At the r2SCAN level, ScNi4Ge2 (P4_2/mnm) shows a mean Bader charge (Sc) of 1.62 e, a mean Bader charge (Ni) of -0.22 e and a mean Bader charge (Ge) of -0.36 e. According to r2SCAN, SrMg5Si2 (Immm) has a mean Bader charge (Sr) of 1.34 e and a mean Bader charge (Si) of -3.25 e.